| Compound | Symmetry | System | Functional | Remark | Result |
|---|---|---|---|---|---|
| (11-20) CaY3 surface | P-6m2 | d_slab = 7.2 Å | r2SCAN | - | E_vac − E_F 2.8 eV |
| Ti2CN | P3m1 | Mn substituting for Ti (site 6 of 6), 1 in 24 | r2SCAN | - | length of lattice vector a 3.029 Å; lattice constant c 14.85 Å; ⟨d⟩ from the doped site to its 6 NNs 2.172 Å; relative change in volume per atom 0.304 % |
| (001) ordered CoSn0.5Ge0.5 surface | P2_1/c | d_slab = 10.7 Å | HISS | doubtful | E_vac − E_F 4.5 eV |
| CuTiGe | P6_3mc | - | PBEsol | - | density of states within about 0.2 eV of the Fermi energy 0.462 states/eV per atom; isotropic shear modulus μ (Hill approximation) 82.28 GPa; Young's modulus E in the Hill approximation 207.7 GPa; elastic constant C11 280.9 GPa; elastic constant C12 110.4 GPa; elastic constant C13 89.64 GPa |
| YNiGeSi | Cmcm | - | PBEsol | - | calculated band gap E_g 0.0 eV |
| Li2CoGeS4 | Pc | neutral S interstitial, 32-atom simulation cell, with respect to the elemental phases | r2SCAN | - | formation enthalpy 1.8 eV |
| TaSnPtS6 | Cm | - | SOGGA | - | calculated band gap E_g 0.0 eV |
| (100) CaAgCuSi2 surface | I-4m2 | d_slab = 6.2 Å | PBEsol | - | E_vac − E_F 4.1 eV |
| Y2Sc5InN8 | C2/m | neutral Sc vacancy (site 3 of 3), supercell of 32 atoms | r2SCAN+D3(BJ)-ATM | doubtful: the moment doesn't fit the electron count, so bands are partly filled on this k-mesh | total spin magnetic moment of the cell 2.52 μB; largest on-site spin moment 0.589 μB |
| LaYSc2Zn2In2 | P-4m2 | - | HSE06 | - | transverse sound velocity v_t of the polycrystalline aggregate 2.342 km/s; Debye temperature from elastic wave velocities 268.7 K |
| WMo5N3 | P3m1 | neutral Mo vacancy (site 1 of 5), supercell of 36 atoms | r2SCAN | - | density of states within about 0.4 eV of the Fermi energy 0.565 states/eV per atom |
| Ni3Pt5Pd6Al2 | C2 | - | r2SCAN | - | ρ 13.57 g/cm^3; ⟨d_NN⟩ 2.654 Å; length of lattice vector a 5.396 Å; unit-cell edge length b 15.47 Å; lattice constant c 5.408 Å; conventional unit cell angle β 91.31 deg |
| Sr2Pb4TeSe5 | C2 | - | BLYP | doubtful: it includes the strain energy of another functional's geometry | SrPb2Te3–SrPb2Se3 mixing energy (Immm endmembers as reference) 9.831 meV atom⁻¹ |
| Rb3BiF6 | R3 | - | vdW-DF | - | calculated width of the largest electronic gap close to E_F 4.961 eV; calculated electronic gap between occupied and empty levels 4.961 eV |
| (11-20) Pb3SnO6 surface | R-3 | d_slab = 11.9 Å | HSEsol | - | calculated band gap E_g 1.9 eV |
| ordered Hg0.25Cd0.75S | Amm2 | - | PBEsol | - | ρ 5.534 g/cm^3; ⟨d_NN⟩ 2.529 Å; length of lattice vector a 4.138 Å; unit-cell edge length b 8.268 Å; lattice constant c 11.69 Å; average distance d_avg from Cd to the 4 nearest atoms 2.527 Å |
| MgLaSn | P4/nmm | neutral La vacancy, 24-atom cell | HSE12s | - | density of states within about 0.4 eV of the Fermi energy 0.545 states/eV per atom |
| (110) Mn3Co5Ni2 surface | P4/mmm | d_slab = 6.9 Å | PBEsol | not the ground state | density of states within about 0.2 eV of the Fermi energy 1.226 states/eV per atom; DOS spin polarization near E_F -36.08 %; largest on-site spin moment 3.824 μB |
| (100) Zr2RuGe2 surface | P4/mbm | d_slab = 12.9 Å | r2SCAN | - | ⟨d_NN⟩ 2.615 Å; z_max − z_min of the slab's atomic positions 12.13 Å; shortest interatomic contact 2.495 Å |
| Fe3InPb2 | Cmmm | - | PBEsol | - | density of states within about 0.4 eV of the Fermi energy 0.722 states/eV per atom; DOS spin polarization near E_F -32.59 %; isotropic shear modulus μ (Hill approximation) 47.89 GPa; Young's modulus E in the Hill approximation 122.1 GPa; largest on-site spin moment 2.152 μB; VRH Poisson's ratio 0.275 |
| BaYZn2Ge2 | P-3m1 | - | r2SCAN | - | length of lattice vector a 4.254 Å; lattice constant c 9.042 Å; ρ 5.886 g/cm^3; ⟨d_NN⟩ 2.747 Å; shortest interatomic contact 2.456 Å |
| IrGa2 | P-62m | - | LDA | - | calculated band gap E_g 0.0 eV |
| (100) ordered Cd0.2Zn0.8O surface | I-4 | d_slab = 3.7 Å | HSE03 | - | calculated band gap E_g 2.4 eV |
| AsP | R-3m | isolated sheet, 1-layer slab | BEEF-vdW | doubtful | E_vac − E_CBM 3.9 eV |
| SrGaNbO5 | C2/c | - | SevenNet-0 (machine-learned potential) | - | bulk modulus B_0 100 GPa |
| RuCu3Al8 | Pm-3m | Li dopant on a Cu site, substitution level 1/6 | r2SCAN | - | density of states within about 0.4 eV of the Fermi energy 0.392 states/eV per atom |
| (001) TiNi4P2 surface | P4_2/mnm | d_slab = 5.3 Å | HSE06 | - | calculated band gap E_g 0.0 eV |
| tau-manganese aluminum | - | Pd dopant on an Al site, substitution level 1/16 | r2SCAN+rVV10 | - | density of states within about 0.4 eV of the Fermi energy 0.542 states/eV per atom; DOS spin polarization near E_F -39.58 %; total spin magnetic moment of the cell 44.7 μB; largest on-site spin moment 3.040 μB |
| Ca2La4As3N2 | I4/mmm | neutral As-on-N antisite, supercell of 33 atoms | HISS | - | density of states within about 0.4 eV of the Fermi energy 0.194 states/eV per atom |
| yttrium orthoaluminate | Pnma | La dopant on an Y site, substitution level 1/8 | HSE06 | - | calculated width of the largest electronic gap close to E_F 7.157 eV; calculated electronic gap between occupied and empty levels 7.157 eV |
| (100) Ta3Mo5 surface | I4/mmm | d_slab = 11.2 Å | HSE06 | doubtful | density of states within about 0.2 eV of the Fermi energy 0.587 states/eV per atom |
| YAuAl | Pnma | Ga substituting for Au, 1 in 8 | PBEsol | - | substitution energy 0.6 eV |